compound & space group & case & functional & result \\
\hline
rutile VO2 & P42/mnm & - & WC & density of states N(E) averaged over approximately E$_{F}$ ± 0.4 eV 0.536 states/eV per atom; DOS spin polarization near E$_{F}$ 84.92 %; maximum site-projected spin moment 1.011 μB \\
TaNb$_{2}$W$_{4}$Mo & Pmmm & $\mathrm{Ti_{Nb}}$ center, sublattice concentration 1/8 & HISS & density of states N(E) averaged over approximately E$_{F}$ ± 0.4 eV 0.515 states/eV per atom \\
Pd$_{2}$In$_{3}$ & P-3m1 & $\mathrm{Y_{In}}$ center (11-fold site), sublattice concentration 1/18 & r2SCAN & density of states N(E) averaged over approximately E$_{F}$ ± 0.4 eV 0.289 states/eV per atom \\
Ba$_{5}$Sr$_{4}$ & I4/mmm & $\mathrm{Sr_{Ba}}$ (q = 0) center (next to 4 Ba and 4 Sr), supercell of 27 atoms & HISS & density of states N(E) averaged over approximately E$_{F}$ ± 0.4 eV 1.268 states/eV per atom \\